Within r2SCAN+rVV10, InTlP₂ (space group No. 122) is found to have an enthalpy of formation of -0.09 eV/atom. Within HSE06, copper(II) niobate (space group No. 14) is found to have an enthalpy of formation of -2.27 eV/atom. Mg2TaN3 (space group C2/m) was studied in HSE06, where its enthalpy of formation equals -1.18 eV/atom. Cr₃Co₂O₁₂ (space group No. 14) was studied in r2SCAN, where its enthalpy of formation equals -1.57 eV/atom. AlHf₂Ge (space group No. 38) was studied in PBEsol, where its enthalpy of formation equals -0.61 eV/atom. Ni₂Zr₄O (space group No. 227) was studied in r2SCAN, where its enthalpy of formation equals -1.09 eV/atom. GaPtLi₂ (space group No. 194) was studied in r2SCAN, where its enthalpy of formation equals -0.62 eV/atom. Sc16Pt7Ge8 (space group P1) was studied in r2SCAN, where its enthalpy of formation equals -1.06 eV/atom.